Computed values

Ti4AuZn (#123), Ti-site Zr (next to 8 Ti and 4 Zn), 1 out of 16 by r2SCAN+SOC → energy of substitution 0.11 eV
(010)-oriented Ga3PAs2 surface (#9), 11.8 Å slab by r2SCAN → conduction band minimum below the vacuum level 4.04 eV
SrCaPd2O6 (#38) by MACE-MPA-0 (machine-learned potential) → E_form -1.57 eV per atom
La4CoCl5 (#12), neutral vacant Cl site (site 1 of 3), 30 atoms/cell by PBEsol → density of states N(E) averaged over approximately E_F ± 0.4 eV 0.700 states/eV per atom
HgZn5Se2Te4 (#143), Se-site Bi (next to 4 Zn), 25% Bi doping by HSE06 → calculated largest energy gap near the Fermi level 1.106 eV, calculated HOMO-LUMO gap 0.000 eV
Cs2IrOCl5 (#63), O-site Se, 1 out of 4 by r2SCAN+rVV10 → total spin magnetic moment of the cell 8 μB, max. atomic spin moment m_s 0.846 μB
(001)-oriented Rh2Pt3 surface (#139), 9.7 Å slab by r2SCAN → density of states N(E) averaged over approximately E_F ± 0.2 eV 1.787 states/eV per atom
SrPtGa (P-6m2), neutral C interstitial, 24-atom cell by AM05 → density of states N(E) averaged over approximately E_F ± 0.4 eV 0.623 states/eV per atom